Computed values

Ge3Pb4Sn (P3m1, #156); vdW-DF2; E_f: 0.20 eV per atom
AlAs2In2Sb (Cm, #8); PBEsol; E_f: -0.19 eV per atom
S4SiSn (I-4, #82); HSE06; E_f: -0.55 eV per atom
Al3AsInP3 (Pmm2, #25); r²SCAN; E_f: -0.61 eV per atom
CdHg4Se5 (I-4m2); PBEsol+D3(BJ) (remark: doubtful: it includes the strain energy of another functional's geometry); E_f: -0.22 eV per atom
MoSe2Te6V3 (P3m1, #156); SCAN+rVV10; E_f: -0.43 eV per atom
Cs3Na3P2 (R-3m, #166); PBEsol; E_f: -0.24 eV per atom
Gd2GeNi2Si (P-6m2, #187); HSE06 (remark: doubtful: it includes the strain energy of another functional's geometry); E_f: -0.73 eV per atom
Ga2SSb2SeTe4 (P2/m, #10); r²SCAN+D4 (remark: doubtful: it includes the strain energy of another functional's geometry); E_f: -0.22 eV per atom
Mo3Se2Te4 (P3m1, #156); r²SCAN+rVV10; E_f: -0.42 eV per atom
Ca2BiSbO6 (R-3); mBEEF; E_f: -2.25 eV per atom
Ba2GeHg (Fm-3m, #225); LDA; E_f: -0.59 eV per atom
PtS4Se2Sn2 (P3m1, #156); r²SCAN+D3(BJ); E_f: -0.52 eV per atom
Au2BBaP (I4mm, #107); OFR2; E_f: -0.34 eV per atom
P4ScY3 (Pm-3m, #221); HSE06 (remark: doubtful: it includes the strain energy of another functional's geometry); E_f: -1.78 eV per atom
CaO6SeZn2 (R3, #146); r²SCAN; E_f: -1.57 eV per atom
AuCu4In (F-43m, #216); r²SCAN; E_f: -0.03 eV per atom
BiSbTl2 (I-42d, #122); PET-OMAD-S (machine-learned potential); E_f: 0.20 eV per atom
LiTlInNbTe4 (I222); r²SCAN; E_f: -0.49 eV per atom
Al2GaN2Sb (Cm, #8); PBEsol; E_f: -0.50 eV per atom
Cd6SSe5 (P3m1, #156); LDA (remark: doubtful: it includes the strain energy of another functional's geometry); E_f: -0.54 eV per atom
Ba2Cu (P-3m1, #164); HSE06; E_f: 0.03 eV per atom
Pd5SbTi (P4/mmm, #123); LDA; E_f: -0.55 eV per atom
CoCu4Ni (P4/mmm, #123); TM (remark: doubtful: it includes the strain energy of another functional's geometry); E_f: 0.06 eV per atom
Ca5NbO6 (C2/m, #12); HSE06; E_f: -2.62 eV per atom
Au2CaPd3 (P6/mmm, #191); HSE06 (remark: doubtful: it includes the strain energy of another functional's geometry); E_f: -0.51 eV per atom
Ag6IrSc (Fm-3m, #225); PBEsol; E_f: 0.12 eV per atom
InAl4As2Sb3 (Cm); optB88-vdW (remark: doubtful: it includes the strain energy of another functional's geometry); E_f: -0.33 eV per atom
GaNSrZn (P4/nmm, #129); HSE06 (remark: doubtful: it includes the strain energy of another functional's geometry); E_f: -0.38 eV per atom
InAgCu2Sn8 (I4/mmm); TM (remark: doubtful: it includes the strain energy of another functional's geometry); E_f: 0.02 eV per atom
AlAs3Ga3N (Amm2, #38); HSE06; E_f: -0.26 eV per atom
OsSi2 (P4/mmm, #123); r²SCAN; E_f: -0.21 eV per atom; vs observed: OsSi2 (Cmce): formation enthalpy = -24.6 kcal/mol (298 K)